DFT results

At the SCAN level, LiAgCuPS4 (Aem2, #39) (remark: doubtful: it includes the strain energy of another functional's geometry) shows an alloy formation enthalpy from the Aem2 parent compounds Ag2CuPS4 and Li2CuPS4 of 2.672 meV atom⁻¹.